With hybrid DFT (HSE06), we obtain for orthorhombic HoO$_{3}$V in Pnma a D$_{calc}$ of 7.91 g/cc and an energy relative to competing phases of -29 meV/atom.
Calculations on cubic Bi$_{12}$O$_{20}$Y in I23 with DFT (r2SCAN) yield a D$_{calc}$ of 9.09 g/cc, an energy relative to competing phases of 60 meV/atom, a cohesive energy of 4.09 eV/atom and a D(E$_{F}$) of 0.37 per eV per atom.
Calculations on cubic AlN in F$\bar{4}$3m with r2SCAN+rVV10 yield a D$_{calc}$ of 3.27 g/cc, an energy relative to competing phases of 25 meV/atom and a cohesive energy of 5.92 eV/atom. Measurements on AlN (wurtzite, P63mc) find a density of 3230 kg/m³, or 3.23 g/cm³ (300 K) and a cohesive energy of 5.8 eV per atom.
With DFT (PBEsol), we obtain for beta-GeTa$_{3}$ a D$_{calc}$ of 15.06 g/cc, an energy relative to competing phases of -31 meV/atom and a D(E$_{F}$) of 0.54 per eV per atom. In the lab, GeTa3 (Fe3P type, I-4) shows a density of 14.83 g/cm³ (X-ray density, X-ray powder diffraction).
Calculations on Ca2MnO4 in I4/mmm with DFT (r2SCAN) yield a D$_{calc}$ of 4.12 g/cc, an energy relative to competing phases of 6 meV/atom and a cohesive energy of 5.49 eV/atom. In experiments on it, the density is 4.067 g/cm³ (K2NiF4 type, powder, 298 K, from measured lattice constants, X-ray density).
Calculations on orthorhombic AgTeY$_{2}$ in Cmcm with r2SCAN+rVV10 yield a D$_{calc}$ of 6.38 g/cc, an energy relative to competing phases of 19 meV/atom, a cohesive energy of 4.51 eV/atom and a D(E$_{F}$) of 0.57 per eV per atom.
Calculations on orthorhombic SbTa$_{24}$W$_{7}$ in Fmmm with DFT (r2SCAN) yield a D$_{calc}$ of 16.97 g/cc, an energy relative to competing phases of 32 meV/atom, a cohesive energy of 7.84 eV/atom and a D(E$_{F}$) of 0.91 per eV per atom.
Calculations on rhombohedral ordered Hf$_{0.75}$Ti$_{0.25}$C in R$\bar{3}$m with DFT (r2SCAN) yield a D$_{calc}$ of 10.99 g/cc, an energy relative to competing phases of 34 meV/atom, a cohesive energy of 7.80 eV/atom and a D(E$_{F}$) of 0.12 per eV per atom.
With DFT (r2SCAN), we obtain for orthorhombic AuCdCsS$_{2}$ in Cmme a D$_{calc}$ of 5.84 g/cc, an energy relative to competing phases of -12 meV/atom and a cohesive energy of 3.09 eV/atom.
With DFT (r2SCAN), we obtain for hexagonal GaPt in P6$_{3}$/mmc a D$_{calc}$ of 13.04 g/cc, an energy relative to competing phases of -72 meV/atom, a cohesive energy of 4.97 eV/atom and a D(E$_{F}$) of 0.23 per eV per atom.
With r2SCAN+rVV10, we obtain for SnBr2F2 in C2/c a D$_{calc}$ of 4.23 g/cc, an energy relative to competing phases of 10 meV/atom and a cohesive energy of 3.35 eV/atom.
Calculations on SrLuCuS3 in Cmcm with r2SCAN+rVV10 yield a D$_{calc}$ of 5.62 g/cc, an energy relative to competing phases of -51 meV/atom and a cohesive energy of 5.24 eV/atom.
Calculations on LiSrBS3 in Pnma with DFT (r2SCAN) yield a D$_{calc}$ of 2.75 g/cc, an energy relative to competing phases of -4 meV/atom and a cohesive energy of 4.52 eV/atom.
With DFT (r2SCAN), we obtain for VPt8 in I4/mmm a D$_{calc}$ of 19.85 g/cc, an energy relative to competing phases of -31 meV/atom, a cohesive energy of 5.86 eV/atom and a D(E$_{F}$) of 1.05 per eV per atom.
Calculations on rock-salt InP with DFT (r2SCAN) yield a D$_{calc}$ of 5.84 g/cc, an energy relative to competing phases of 277 meV/atom, a cohesive energy of 2.99 eV/atom and a D(E$_{F}$) of 0.56 per eV per atom. Experiment gives InP (F-43m) a cohesive energy of 630 kJ/mol (heats of formation). Experiment gives InP (cubic -43m, F-43m) a density of 4787 kg/m³.
With r2SCAN+rVV10, we obtain for CuCd2InS4 in I-42m a D$_{calc}$ of 4.82 g/cc, an energy relative to competing phases of 10 meV/atom and a cohesive energy of 3.42 eV/atom.
Calculations on Ca7Mg4PdO12 in Cm (no spin) with PBE0 yield a D$_{calc}$ of 3.86 g/cc.
Calculations on cubic PdTi$_{2}$W in Fm$\bar{3}$m with DFT (r2SCAN) yield a D$_{calc}$ of 10.35 g/cc, an energy relative to competing phases of 80 meV/atom, a cohesive energy of 5.63 eV/atom and a D(E$_{F}$) of 0.36 per eV per atom.
Calculations on cubic OsTa$_{2}$Tc in Fm$\bar{3}$m with DFT (r2SCAN) yield a D$_{calc}$ of 16.98 g/cc, an energy relative to competing phases of 11 meV/atom, a cohesive energy of 8.06 eV/atom and a D(E$_{F}$) of 0.52 per eV per atom.
Calculations on GdCu6O8I in Fm-3m with r2SCAN+U yield a D$_{calc}$ of 6.56 g/cc, an energy relative to competing phases of 44 meV/atom and a D(E$_{F}$) of 0.21 per eV per atom.
Calculations on tetragonal BiLi$_{5}$Sn$_{2}$ in I4/mmm with r2SCAN+rVV10 yield a D$_{calc}$ of 5.06 g/cc, an energy relative to competing phases of 39 meV/atom, a cohesive energy of 2.64 eV/atom and a D(E$_{F}$) of 0.22 per eV per atom.
Calculations on tetragonal CV$_{4}$ in I4$_{1}$/amd with DFT (r2SCAN) yield a D$_{calc}$ of 6.08 g/cc, an energy relative to competing phases of 95 meV/atom, a cohesive energy of 5.51 eV/atom and a D(E$_{F}$) of 0.51 per eV per atom.
With DFT (r2SCAN), we obtain for Ca3Au2Bi2 in Cmmm a D$_{calc}$ of 8.23 g/cc, an energy relative to competing phases of 39 meV/atom, a cohesive energy of 3.39 eV/atom and a D(E$_{F}$) of 0.31 per eV per atom.
With DFT (LDA), we obtain for hexagonal Ni$_{2}$Si$_{3}$ in P6$_{3}$/mmc a D$_{calc}$ of 5.37 g/cc, an energy relative to competing phases of 14 meV/atom and a D(E$_{F}$) of 0.27 per eV per atom.
Calculations on TaGe in P213 with DFT (LDA) yield a D$_{calc}$ of 13.10 g/cc, an energy relative to competing phases of 15 meV/atom and a D(E$_{F}$) of 0.33 per eV per atom.
With r2SCAN+rVV10, we obtain for trigonal AgTe$_{2}$Y in P3m1 a D$_{calc}$ of 5.99 g/cc, an energy relative to competing phases of 31 meV/atom and a cohesive energy of 4.18 eV/atom. When it is measured, the density is 6.6 g/cm³ (trigonal, CuScS2 type, X-ray).
Calculations on rhombohedral Al$_{2}$Co$_{15}$Pr$_{2}$ in R$\bar{3}$m with DFT (r2SCAN) yield a D$_{calc}$ of 8.02 g/cc, an energy relative to competing phases of 61 meV/atom and a D(E$_{F}$) of 0.67 per eV per atom.
With DFT (r2SCAN), we obtain for Ta3N in R-3m a D$_{calc}$ of 15.62 g/cc, a cohesive energy of 7.83 eV/atom and a D(E$_{F}$) of 0.317 per eV per atom.
Calculations on tetragonal Ca$_{4}$LaTe$_{5}$ in I4/mmm with r2SCAN+rVV10 yield a D$_{calc}$ of 4.81 g/cc, an energy relative to competing phases of 18 meV/atom, a cohesive energy of 4.45 eV/atom and a D(E$_{F}$) of 0.19 per eV per atom.
Calculations on tetragonal Cu$_{3}$Pd$_{4}$Sb in P4/mmm with r2SCAN+rVV10 yield a D$_{calc}$ of 10.80 g/cc, an energy relative to competing phases of 29 meV/atom, a cohesive energy of 4.36 eV/atom and a D(E$_{F}$) of 0.34 per eV per atom.
With DFT (r2SCAN), we obtain for triclinic CaGeO$_{5}$Sn in P$\bar{1}$ a D$_{calc}$ of 5.06 g/cc and a cohesive energy of 5.23 eV/atom.
Calculations on orthorhombic AlNi$_{2}$Tb$_{2}$ in Cmmm with DFT (r2SCAN) yield a D$_{calc}$ of 8.00 g/cc, an energy relative to competing phases of 46 meV/atom and a D(E$_{F}$) of 0.54 per eV per atom.